Calculated properties

| Formula | Space group | Case | Theory | Remark | Result |
|---|---|---|---|---|---|
| carbon | Fd-3m, cubic | gadolinium on a lattice site, net charge -1 e | r2SCAN | - | Gd–C distance to the 4 nearest C neighbors 2.00 Å; Gd–C stretching force constant for the 4 nearest C neighbors 29.5 eV/Å² |
| pristine cobalt (0001) substrate | - | surface Co atom (bonded to 9 Co, and to 2 F of the adsorbate; 0.2 Å above the adsorbate-free surface's top heavy atom) beside reacted NF3 (split into N (on Co) and 3 × F (on Co)), at a coverage of 1.19/nm² | r²SCAN on r²SCAN+rVV10 geometries | other products may be lower | ground-state partial charge on Co from Bader analysis 0.50 e; Bader atomic charge q(Co) in the core-hole final state, hole charge counted 0.30 e; ground-state local spin moment of Co 2.12 μ_B; spin moment on the cobalt atom in the core-hole final state 0.68 μ_B |
| 4-layer WSe2 with AbA BcB AbA BcB stacking | - | registry given bottom first, anions in caps, symmetric dual-gate FET doping, electronic T = 300 K, frozen ions | rev-vdW-DF2 | not checked against measurements | carrier density in layer 1 from the bottom normalized to the total of 3×10¹³ holes/cm² 0.18; carrier density in layer 2 from the bottom normalized to the total of 3×10¹³ holes/cm² 0.33; carrier density in layer 3 from the bottom normalized to the total of 3×10¹³ holes/cm² 0.27; carrier density in layer 4 from the bottom normalized to the total of 3×10¹³ holes/cm² 0.22; carrier density in layer 1 from the bottom normalized to the total of 1×10¹³ holes/cm² 0.12; carrier density in layer 2 from the bottom normalized to the total of 1×10¹³ holes/cm² 0.41 |
| β-gallia | - | gallium vacancy, Ga site with 4 O ligands, mean bond length 1.84 Å, net spin moment 2 μB when the charge is +1 and 1 μB when it is 0 | DD-r²SCAN | the same atoms are lower as another defect; one charge is never the lowest (negative U); the host also self-traps holes; such values missed their lab check | full width at half maximum of the emission band at 0 K for hole capture at charge 0 0.55 eV |
| Sc4Ir7Si6 | Im-3m, cubic | geometry optimized at the r²SCAN level | PBEsol + Boltzmann transport with a constant relaxation time | the same calculation in r2SCAN missed its lab check on Hall coefficients for a constant mean free path; the mean Hall coefficient's sign depends on the scattering that is assumed | ordinary Hall effect (OHE) coefficient at 295 K (weak field, negative for electrons) -0.780 ×10⁻¹⁰ m³/C |
| one Ti atom on free-standing pristine monolayer 1H-MoTe2 | - | at the transition state for passing through | r²SCAN+rVV10 | - | absolute out-of-plane displacement from the sheet mid-plane 2.25 Å; Ti Bader charge 1.19 e; Hirshfeld moment on Ti 0.41 μ_B; spin moment of the whole cell (N↑ − N↓) 0 μ_B; shortest Ti–Te interatomic distance 2.51 Å; shortest Ti–Mo interatomic distance 2.54 Å |
| YAG (yttrium aluminum garnet) | Ia-3d, cubic | tungsten-on-yttrium substitution | G0W0@r²SCAN + r²SCAN relaxation energies | spin-orbit coupling matters here, and is left out; less sure for a partly filled d or f shell; an unsure finite-size correction; the host's gap may be too narrow; not converged with the cell's size; not checked against measurements | (+3/+2) charge transition level above the VBM 1.91 eV |
| interstitial C at the coincidence interface of NiAl(110) with Si-terminated 3C-SiC(111) | - | one solute atom per 1.16 nm², matched at 10:14 surface cells, rotated by 10.9°, SiC strained by 1.4% and -0.6% | PBEsol | the same calculation in r2SCAN missed its lab check; an idealized interface, with no sites tried inside the SiC | Rice-Wang ΔW_sep per solute, solute retained on the cleaved NiAl surface (< 0 embrittling) 0.13 eV |
| dried a-SiO2 with strained, exposed Si sites and 1.4 free OH/nm² | - | reaction MoO2Cl2 → MoO2Cl2* (in which the surface's O-Si bond parts) at a full inhibitor layer of (dimethylamino)trimethylsilane (bound by SiMe3(NMe2) → SiC3H9* + C2H6N*; 0.7 per nm²), lateral cell area: 1.45 nm² | r²SCAN+rVV10 | not checked against measurements; an unconfirmed saddle; one patch of a glass that a learned potential made; the slab has a lower form | transition-state energy relative to the separated reactants -0.14 eV; activation barrier relative to the adsorbed state 0.73 eV |
| substitutional Ge on the W site in amorphous WN | - | unweighted average over sites | RPBE on r²SCAN geometries | not checked against measurements; a learned potential made the glass; some hops don't start from their lowest state; only 1 site gave a value; sites were chosen for an easy hop of the host's atom | activation energy of the vacancy hop relative to that of W itself (difference in barriers minus vacancy binding) -1.30 eV |
| Ru(0001), with a quarter layer of O in hcp hollows (2×2) | - | C atom (bonded to 3 H and N; 1.9 Å above the adsorbate-free surface's top heavy atom; one of 7 alike) of intact adsorbed Sn(NMe2)4, coverage 0.99 per nm² | r²SCAN on r²SCAN+rVV10 geometries | at best metastable, as a reacted form is lower; a bond of the surface opens | ground-state partial charge on C from Bader analysis 0.31 e; Bader atomic charge q(C) in the core-hole final state, hole charge counted -0.80 e; ΔN_Bader of the adsorbate (core-hole state minus ground state, overestimates charge transfer) 0.60; range (max − min) of C 1s shifts over like atoms in the initial-state approximation 0.44 eV |
| diamond cubic Si | Fd-3m | C on Si's site next to Sb on Si's site, charge 0, spin 1/2, about C3v symmetry, nucleus: Si with 4 Si at 2.35 to 2.37 Å, 3.49 Å from the atom with the most spin, mean of 3 alike | PBEsol on HSE06 geometries | the isotropic part lacks core polarization | A_iso(²⁹Si) -10.1 MHz; anisotropic part b of the silicon-29 hyperfine interaction (where A∥ = a + 2b) -0.69 MHz |